| compound | space group | system | theory | remark | result |
|---|---|---|---|---|---|
| HfC | Fm3̄m | Ga diffusion via vacancies, on C's site, paired with a vacancy of C | PBEsol on r2SCAN geometries | not checked against measurements; activation energies built on it missed their lab check | migration barrier (in all three dimensions) 3.19 eV; top of the highest hop in which the guest moves (above the lowest guest-vacancy pair) 2.34 eV |
| ZB GaAs | - | Ca hopping between interstitial positions, path: the lowest for long-range travel, charge +2 | DFT (r2SCAN) | - | migration barrier 1.49 eV |
| diffusion of the pair of substitutional Cl and a vacancy on Al sites along the (112)[1-10] symmetric tilt grain boundary in θ-CuAl2 | - | - | RPBE | not checked against measurements; a path might leave an antisite behind; a lower path may exist | migration barrier (along [1-10]) 1.43 eV; migration barrier (along [11-1]) 1.29 eV; migration barrier in the easiest direction minus the bulk's 0.19 eV; migration barrier in the easiest direction minus the bulk's, plus the segregation energy -0.77 eV |
| Mo₃Si | Pm3̄n | Hf diffusion via vacancies, on Mo's site, paired with a vacancy of Mo | PBEsol on r2SCAN geometries | not checked against measurements; activation energies built on it missed their lab check | migration barrier (in all three dimensions) 3.60 eV; top of the highest hop in which the guest moves (above the lowest guest-vacancy pair) 3.60 eV |
| Ta₄N₃ | I4/mmm | Fe hopping between interstitial positions, vacancy-ordered rock-salt structure | DFT (r2SCAN) | not checked against measurements; the ideal crystal is unstable in this method | migration barrier (in all three dimensions) 3.11 eV; solution energy at the highest saddle (against bulk Fe) 7.26 eV |
| VN | P6̄m2 | Fe diffusion via vacancies, on V's site, paired with a vacancy of V | optB86b-vdW on r2SCAN geometries | not checked against measurements; activation energies built on it missed their lab check | migration barrier (within the (001) plane) 2.32 eV; upper bound on the migration barrier (in all three dimensions) 2.73 eV; top of the highest hop in which the guest moves (above the lowest guest-vacancy pair) 2.04 eV |
| TiTaN₂ | I4₁/amd | vacancy-mediated Fe diffusion on the N sublattice, an ordered alloy | optB86b-vdW on r2SCAN geometries | not checked against measurements; activation energies built on it missed their lab check | migration barrier (along [010]) 2.23 eV; upper bound on the migration barrier (in all three dimensions) 2.30 eV; top of the highest hop in which the guest moves (above the lowest guest-vacancy pair) 1.00 eV |
| Ta₂C | P3̄m1 | Pt hopping between interstitial positions | RPBE on r2SCAN geometries | not checked against measurements; a lower path may be missing | migration barrier (within the (001) plane) 3.50 eV; upper bound on the migration barrier (in all three dimensions) 3.65 eV; solution energy at the highest saddle (against bulk Pt) 8.52 eV |
| cubic Y₂O₃ | - | W hopping between interstitial positions, path: the lowest for long-range travel, charge +2 | DFT (r2SCAN) | not checked against measurements | migration barrier 2.42 eV; migration volume (positive if pressure raises the barrier) 5.3 Å³ |
| TaB2 | P6/mmm | Ti migration by the interstitial mechanism | HSE06 on r2SCAN geometries | not checked against measurements; a hybrid on so coarse a k-mesh is unreliable in a metal | migration barrier (within the (001) plane) 2.02 eV |
| HfSiO₄ | I4₁/amd | Zr hopping between interstitial positions, path: the lowest for long-range travel along one line, charge +4 | DFT-PBEsol | not checked against measurements | migration barrier 1.15 eV |
| Ti₂AlC | P6₃/mmc | Pt diffusion via vacancies, on Al's site, paired with a vacancy of Al | RPBE on r2SCAN geometries | not checked against measurements; activation energies built on it missed their lab check | migration barrier (within the (001) plane) 0.86 eV; top of the highest hop in which the guest moves (above the lowest guest-vacancy pair) 0.23 eV |
| Ag | Fm3̄m | vacancy-mediated Pt diffusion on the Ag sublattice, path: the lowest for long-range travel | DFT (r2SCAN) | - | migration barrier 1.20 eV |
| MoN | Pnma | Pt diffusion via vacancies, on Mo's site, paired with a vacancy of Mo, axes b < c < a | PBEsol on r2SCAN geometries | not checked against measurements; the perfect host can distort, which makes this less sure; a structure wasn't relaxed in its final electronic state; activation energies built on it missed their lab check | migration barrier (along [010]) 3.09 eV; upper bound on the migration barrier (within the (100) plane) 3.22 eV; upper bound on the migration barrier (in all three dimensions) 3.30 eV |
| diffusion of the pair of substitutional Pd and a vacancy on Ni sites along the Σ3 (112)[11̄0] symmetric tilt grain boundary in CsCl-type NiAl | - | - | DFT-PBEsol | not checked against measurements; a lower path may exist | migration barrier (along [1-10]) 2.38 eV |
| diffusion of the pair of substitutional B and a vacancy on Si sites along the (131) twin boundary in C54 TiSi2 | - | with a the shortest axis and c the longest | RPBE | not checked against measurements | migration barrier (along [10-1]) 1.48 eV; migration barrier (in the plane, perpendicular to [10-1]) 1.55 eV; migration barrier in the easiest direction minus the bulk's 0.61 eV; migration barrier in the easiest direction minus the bulk's, plus the segregation energy -0.95 eV |
| Ni₂Al₃ | P3̄m1 | vanadium diffusion via vacancies, on Al's site, paired with a vacancy of Al | RPBE on r2SCAN geometries | not checked against measurements; an upper bound; activation energies built on it missed their lab check | migration barrier (within the (001) plane) 0.61 eV; upper bound on the migration barrier (in all three dimensions) 0.89 eV; top of the highest hop in which the guest moves (above the lowest guest-vacancy pair) 0.59 eV |
| RhAl | Pm3̄m | Y diffusion via vacancies, on Al's site, paired with a vacancy of Al | RPBE on r2SCAN geometries | not checked against measurements; an upper bound; activation energies built on it missed their lab check | migration barrier (in all three dimensions) 1.78 eV; top of the highest hop in which the guest moves (above the lowest guest-vacancy pair) 1.34 eV |
| RhSi | Pnma | Ga hopping between interstitial positions, axes b < a < c | RPBE on r2SCAN geometries | not checked against measurements | migration barrier (along [010]) 0.56 eV; migration barrier (within the (100) plane) 0.90 eV; migration barrier (in all three dimensions) 1.53 eV; solution energy at the highest saddle (against bulk Ga) 2.88 eV; energy of the true interstitial above the lowest form, where it takes a host atom's site 0.54 eV; migration barrier as a true interstitial, never resting on a host atom's site 1.46 eV |
| Si vacancy on the Mo/Si-terminated (103) surface of C11b MoSi₂ | - | ideal cut | DFT-PBEsol | the same calculation in r2SCAN missed its lab check on pure metals' adatoms; this ideal face wouldn't be stable in equilibrium | migration barrier (along [010]) 1.09 eV; migration barrier (across [010]) 1.95 eV |
| Ti₂CN | I4₁/amd | vacancy-mediated Os diffusion on the Ti sublattice, an ordered alloy | DFT (r2SCAN) | not checked against measurements; activation energies built on it missed their lab check | migration barrier (along [100]) 4.21 eV; upper bound on the migration barrier (in all three dimensions) 4.45 eV; top of the highest hop in which the guest moves (above the lowest guest-vacancy pair) 3.83 eV |
| interstitial N hopping along the (101) twin boundary in MnP-type NiSi | - | - | RPBE | not checked against measurements; a path might leave an antisite behind; some host atoms leave their sites in the lowest form | migration barrier (along [010]) 1.43 eV; migration barrier in the easiest direction minus the bulk's 0.69 eV; migration barrier in the easiest direction minus the bulk's, plus the segregation energy -0.79 eV |
| Ta4N5 | I4/m | Bi migration by the interstitial mechanism | RPBE on r2SCAN geometries | not checked against measurements; a lower path may be missing | migration barrier (along [001]) 4.53 eV; upper bound on the migration barrier (in all three dimensions) 4.78 eV; solution energy at the highest saddle (against bulk Bi) 12.22 eV; migration barrier as a true interstitial, never resting on a host atom's site 4.33 eV |
| Ni2Si | Pnma | Nb migration by the vacancy mechanism, on Ni's site, paired with a vacancy of Ni, axes b < a < c | DFT (r2SCAN) | not checked against measurements; activation energies built on it missed their lab check | migration barrier (along [010]) 1.85 eV; upper bound on the migration barrier (in all three dimensions) 2.13 eV; top of the highest hop in which the guest moves (above the lowest guest-vacancy pair) 1.28 eV |
| AuAl₂ | Fm3̄m | vanadium diffusion via vacancies, on Al's site, paired with a vacancy of Al | optB86b-vdW on r2SCAN geometries | not checked against measurements; activation energies built on it missed their lab check | migration barrier (in all three dimensions) 1.18 eV; top of the highest hop in which the guest moves (above the lowest guest-vacancy pair) 1.18 eV |
| diffusion of the pair of substitutional S and a vacancy on Si sites along the coincidence interface of Si-terminated CoSi2(111) with Si-terminated 3C-SiC(111) | - | matched at 9:13 surface cells, rotated by 13.9°, SiC strained by 1.5% and 1.5% | RPBE | the same calculation in r2SCAN missed its lab check; an idealized interface | migration barrier (along [-101]) 2.37 eV; migration barrier (along [1-21]) 2.37 eV; migration barrier in the easiest direction minus the bulk's 0.64 eV; migration barrier in the easiest direction minus the bulk's, plus the segregation energy -0.86 eV |
| the Si vacancy on Si-terminated ThSi2-type LaSi2(101) | - | ideal cut | RPBE | the same calculation in r2SCAN missed its lab check on pure metals' adatoms; its lowest form is 2 × Si vacancy plus Si adatom; a lower form of the defect may exist; may not be converged with the cell's size; another, rearranged cut of this plane is lower; this ideal face wouldn't be stable in equilibrium | migration barrier (along [010]) 1.18 eV; migration barrier counted from the lowest metastable state on its path (along [010]) 0.96 eV; saddle-point energy relative to the unreconstructed defect (along [010]) 1.07 eV |
| ZrC | Fm3̄m | Pt diffusion via vacancies, on C's site, paired with a vacancy of C | optB86b-vdW on r2SCAN geometries | not checked against measurements; activation energies built on it missed their lab check | migration barrier (in all three dimensions) 3.46 eV; top of the highest hop in which the guest moves (above the lowest guest-vacancy pair) 1.91 eV |
| RuTi | Pm3̄m | Mg diffusion via vacancies, on Ti's site, paired with a vacancy of Ti | optB86b-vdW on r2SCAN geometries | not checked against measurements; an upper bound; activation energies built on it missed their lab check | migration barrier (in all three dimensions) 2.57 eV; top of the highest hop in which the guest moves (above the lowest guest-vacancy pair) 2.06 eV |
| RuSi | Pm3̄m | Pt hopping between interstitial positions | optB86b-vdW on r2SCAN geometries | not checked against measurements | migration barrier (in all three dimensions) 0.59 eV; solution energy at the highest saddle (against bulk Pt) 7.76 eV; energy of the true interstitial above the lowest form, where it takes a host atom's site 0.39 eV; migration barrier as a true interstitial, never resting on a host atom's site 0.20 eV |
| Ta | Im3̄m | Y diffusion via vacancies, on Ta's site, paired with a vacancy of Ta | DFT (r2SCAN) | not checked against measurements | migration barrier (in all three dimensions) 1.04 eV; top of the highest hop in which the guest moves (above the lowest guest-vacancy pair) 0.22 eV |
| MoP | P-6m2 | Na migration by the interstitial mechanism | PBEsol on r2SCAN geometries | not checked against measurements | migration barrier (in all three dimensions) 0.76 eV; solution energy at the highest saddle (against bulk Na) 8.46 eV |